First-principles data

With r²SCAN, we obtain for SrMgPd2Ga2 in P-3m1, no. 164 a formation energy from the elements of -0.70 eV/atom.
Calculations on BaLaTcN4 in P2_1/m, no. 11 with r2SCAN + SOC yield a spin-splitting energy ΔE (VB) of 0.00 meV, a linear spin-splitting coefficient for holes of 0.00 eV Å, a conduction-band spin splitting Δc of 0.00 meV and a conduction band spin splitting parameter αc of 0.00 eV Å.
Calculations on Sc4BiSb2Te in P2/m, no. 10 with r2SCAN+rVV10 yield a Sb 5s PDOS per atom integrated over occupied states of 1.6, an occupied Sb 5s band centre relative to EF of -9.92 eV, a Sb 5p PDOS per atom integrated over occupied states of 4.0, an occupied Sb 5p band centre relative to EF of -3.04 eV, a Te 5s PDOS per atom integrated over occupied states of 1.7 and an occupied Te 5s band centre relative to EF of -12.63 eV.
With r²SCAN, we obtain for Sc7Rh2S2 in Imm2, no. 44 a reflectance dip wavelength of 470 nm and a R at the reflectance dip of 33 %.
With r²SCAN, we obtain for ScZrRhAu in P4mm, no. 99 a D(EF) of 0.83 per eV per atom.
Calculations on γ-PdCl2 in P21/c with r2SCAN+rVV10 yield an average electron effective mass of 0.70 m_0.
With r²SCAN, we obtain for RbSnPO4 in P2_1/m, no. 11 an average Bader volume of Rb of 27.1 Å³, an average Bader volume of Sn of 29.2 Å³, an average Bader volume of P of 2.9 Å³ and an average Bader volume of O of 17.4 Å³.
Calculations on C6H2O2N2Cl2 in P-1, no. 2 with r2SCAN+rVV10 yield a calculated minimum direct band gap of 1.91 eV.
Calculations on Cs2AmTe3O12 in R-3m with r²SCAN yield an average Bader volume of Cs of 36.9 Å³, an average Bader volume of Am of 15.7 Å³, an average Bader volume of Te of 8.5 Å³ and an average Bader volume of O of 14.8 Å³.
Calculations on CuAlBr4 in P-42c, no. 112 with r2SCAN+rVV10 yield an energy spacing of the two uppermost valence bands of 0.02 eV.
With r²SCAN, we obtain for AgZrF6 in P-1, no. 2 a site-averaged Ag spin moment (incl. induced contributions) of 1 μB.
Calculations on MgZr6Zn2 in C2/m with r²SCAN yield an average Bader volume of Mg of 6.5 Å³, an average Bader volume of Zr of 22.2 Å³ and an average Bader volume of Zn of 24.5 Å³.
Calculations on SrAl2Se2S2 in Cccm with r2SCAN+rVV10 yield an Al 3p PDOS per atom integrated over occupied states of 1.6, a Se 4p PDOS per atom integrated over occupied states of 4.8, a band center ε_4p − E_VBM of occupied Se states of -1.68 eV, a S 3p PDOS per atom integrated over occupied states of 4.9 and a band center ε_3p − E_VBM of occupied S states of -2.03 eV.
With HSE, we obtain for alpha-FeO(OH) a largest unsigned sphere-projected magnetic moment among iron sites of 3.97 μB. In the lab, FeO(OH) (Pnma) shows an ordered moment of 4 μB (α (goethite), for Fe).
With r²SCAN, we obtain for La2Pt4Ga3Sb in P-4m2, no. 115 an average Bader volume of La of 21.5 Å³, an average Bader volume of Pt of 24.4 Å³, an average Bader volume of Ga of 14.2 Å³ and an average Bader volume of Sb of 20.5 Å³.
With r²SCAN, we obtain for FeTh2S5 in C2/c, no. 15 a band gap pressure coefficient of -4.5 meV/GPa, a calculated derivative of the band gap with respect to ln V of 0.40 eV, a calculated volume deformation potential of the minimum direct band gap of 0.34 eV, a volume dependence of the magnetic moment, ∂ln m/∂ln V of 0.12 and a K of 87.5 GPa.
With r2SCAN+rVV10, we obtain for C18H26N4NiO4 in P-1 an average Bader volume of N of 11.9 Å³, an average Bader volume of H of 6.1 Å³, an average Bader volume of Ni of 10.1 Å³, an average Bader volume of C of 9.3 Å³ and an average Bader volume of O of 15.9 Å³.
Calculations on Cs8HBr4Cl3 in R-3m, no. 166 with r2SCAN+rVV10 yield a mean Bader effective charge QB of Cs of 0.83 e, a mean Bader effective charge QB of H of -0.78 e, a mean Bader effective charge QB of Br of -0.83 e and a mean Bader effective charge QB of Cl of -0.85 e.
Calculations on GdTl in P4/mmm, no. 123 with r²SCAN yield an average interband ε₂ between 800 and 2500 nm of 27.
With r2SCAN+rVV10, we obtain for Na4TlBr5 in Immm, no. 71 an a-axis electron effective mass of 0.65 m_0 and an effective electron mass in the b direction of 0.85 m_0.
Calculations on SrLaPt2As2 in P-3m1 with r²SCAN yield an electronic density of states N(EF) with SO coupling of 0.24 per eV per atom.
Calculations on HfZr2Au4Sn4 in I-42m with r²SCAN yield a distance between the nearest hafnium and gold atoms of 2.71 angstrom, a distance between the nearest gold and tin atoms of 2.76 angstrom and a distance between the nearest zirconium and gold atoms of 2.78 angstrom.
Calculations on HfZr2Se6 in P-3m1 with r2SCAN+rVV10 yield a distance to the convex hull of 1 meV/atom, an E_coh per atom of 5.43 eV/atom, a theoretical density of 6.04 g cm⁻³ and a DFT+SOC formation energy of -1.560 eV/atom.
With r²SCAN, we obtain for Y2FeNi3P4 in P-4m2, no. 115 an Y 4d PDOS at EF (states/eV/Y atom) of 0.53, a Fe 3d PDOS at EF (states/eV/Fe atom) of 1.33, a Ni 3d PDOS at EF (states/eV/Ni atom) of 0.34 and a P 3p PDOS at EF (states/eV/P atom) of 0.19.